When Zr4PtCu (Cmmm) is calculated with PBEsol, the bulk modulus is 135 GPa.
When CsRb3Au2HCl (Pm) is calculated with PBEsol, the shear modulus (Hill average) is 5.72 GPa, the Young's modulus (Hill average) is 14.77 GPa, the highest zone-centre vibration of the computed cell is 467.8 cm⁻¹, the energy of mixing from Cs4Au2HCl and Rb4Au2HCl in the P2/m structure is 0.676 meV/atom, the Poisson's ratio (Hill average) is 0.291 and the longitudinal speed of sound in a polycrystal is 2.050 km/s.
We ran r2SCAN on Lu3AsS2 (P-3m1) and found that its formation energy is -2.0 eV/atom.
When TiSe2Cl2 (P-1) is calculated with HSE06+D3, the volume is 24 Å³/atom.
When ZnAu3 (I4/mmm) is calculated with LDA, the density of states within about 0.2 eV of the Fermi level is 0.306 states/eV per atom and the mean Fermi velocity is 10.99 10⁵ m/s.
We ran r²SCAN+D3(BJ) on PtSnS2Te2 (P2/m) and found that its formation energy is -0.4 eV/atom.
When Pt8La2SrBa (Immm) is calculated with PET-MAD-S 1.6 (machine-learned potential), the shear modulus (Hill average) is 24.99 GPa, the Young's modulus (Hill average) is 68.97 GPa, the Poisson's ratio (Hill average) is 0.380, the longitudinal speed of sound in a polycrystal is 3.299 km/s, the transverse speed of sound in a polycrystal is 1.453 km/s and the elastic Debye temperature is 169.0 K.
When AgAuTi4 (P4/mmm) is calculated with BEEF-vdW, the density of states within about 0.2 eV of the Fermi level is 0.701 states/eV per atom.
We ran PET-OMat-S (machine-learned potential) on Sn2Ag (Fm-3m) and found that its lowest optical phonon at the zone centre (negative if imaginary) is 65.32 cm⁻¹.
When Zn4CsP2As (P4/mmm) is calculated with r2SCAN, the volume is 22 Å³/atom.
We ran HSE06 on Sc2S2Te (R3m) and found that its calculated smallest direct gap is 1.544 eV.
We ran r²SCAN+D3(BJ) on Mg2KBO3Br2 (R32) and found that its mean electronic relative permittivity is 2.298, its long-wavelength refractive index (mean over directions) is 1.516 and its birefringence (extraordinary less ordinary index) is 0.002.